1. CaMg4Pd (Cmcm): DFT-r2SCAN net magnetic moment 0.00 μB/atom
2. TiPt3 (I4/mmm): DFT-r2SCAN net magnetic moment 0.00 μB/atom
3. Bi2PoTe2 (P-3m1): r2SCAN+D4 net magnetic moment 0.00 μB/atom
4. MgMo2O7 (P21/c): DFT-r2SCAN net magnetic moment 0.00 μB/atom
5. TiGaAl2 (I4/mmm): DFT-r2SCAN net magnetic moment 0.00 μB/atom
6. Ba2CeZrO6 (C2/m): DFT-r2SCAN net magnetic moment 0.00 μB/atom
7. FeSi-type TcSi: DFT-r2SCAN net magnetic moment 0.00 μB/atom
8. ZnC8 (P-3m1): r2SCAN+rVV10 net magnetic moment 0.00 μB/atom
9. LiAl2Se3I (Cm): DFT-PBEsol net magnetic moment 0.00 μB/atom
10. Y3SnC (Pm-3m): DFT-r2SCAN net magnetic moment 0.00 μB/atom
11. CsHTe·H2O (P1): DFT-r2SCAN net magnetic moment 0.00 μB/atom
12. Li4BN2Cl (P4/mmm): DFT-r2SCAN net magnetic moment 0.00 μB/atom
13. LuZrCN (P4/mmm): DFT-r2SCAN net magnetic moment 0.00 μB/atom
14. MgTi2N2 (P-3m1): DFT-r2SCAN (remark: the magnetic order is undecided) net magnetic moment 0.17 μB/atom
15. AgTe2 (Pnnm): DFT-r2SCAN net magnetic moment 0.00 μB/atom
16. Y2ScZrSb2 (P-4m2): DFT-r2SCAN net magnetic moment 0.00 μB/atom
17. ScHfTcPt (F-43m): DFT-r2SCAN net magnetic moment 0.00 μB/atom
18. Ag3Co(CN)6 (P-31m): DFT-r2SCAN net magnetic moment 0.00 μB/atom
19. PtBeZn (P4/nmm): DFT-r2SCAN net magnetic moment 0.00 μB/atom
20. RuZn (P4/nmm): DFT-r2SCAN net magnetic moment 0.00 μB/atom
21. TiWP2 (Imm2): DFT-r2SCAN net magnetic moment 0.00 μB/atom
22. BaAuSi3 (I4mm): DFT-r2SCAN net magnetic moment 0.00 μB/atom
23. LuSeS2 (Cmcm): vdW-DF3-opt2 net magnetic moment 0.00 μB/atom
24. Ba3Rh4 (Immm): DFT-r2SCAN net magnetic moment 0.00 μB/atom